Calculated properties

Cs5As3O10 (C2/c) / r2SCAN+rVV10 / elastic shear modulus: 11 GPa / Young's modulus: 29 GPa
Co2O3 (Pbcn) / DFT (r2SCAN) / elastic shear modulus: 179 GPa / Young's modulus: 444 GPa
AsSeCl (P2_1/c) / r2SCAN+rVV10 / elastic shear modulus: 7 GPa / Young's modulus: 18 GPa
La7Cu6RhO21 (R-3) / DFT (r2SCAN) / elastic shear modulus: 65 GPa / Young's modulus: 173 GPa
Pd13Tl3 (Pmm2) / DFT (r2SCAN) / elastic shear modulus: 34 GPa / Young's modulus: 95 GPa
CuGaAl (R-3m) / DFT (r2SCAN) / elastic shear modulus: 45.9 GPa / Young's modulus: 120 GPa
VNi (P4/mmm) / DFT (r2SCAN) / elastic shear modulus: 92 GPa / Young's modulus: 242 GPa
ScGeTe3 (R-3) / r2SCAN+D4 / elastic shear modulus: 16 GPa / Young's modulus: 39 GPa
K3Ca12Bi4Se3I3Br6 (Pm-3n) / DFT (r2SCAN) / elastic shear modulus: 19 GPa / Young's modulus: 46 GPa
Co3NiIr2 (C2/m) / DFT (r2SCAN) / elastic shear modulus: 108 GPa / Young's modulus: 284 GPa
Zn20Si20AsN39 (P1) / DFT (r2SCAN) / elastic shear modulus: 122 GPa / Young's modulus: 305 GPa
CsW6N9 (P-62m) / DFT (r2SCAN) / elastic shear modulus: 54 GPa / Young's modulus: 141 GPa